r2SCAN+rVV10 predicts that MgBi2 (No. 63) has a spectral extent of optical hyperbolicity of 0.00 eV and an average interband ε₂ between 800 and 2500 nm of 28.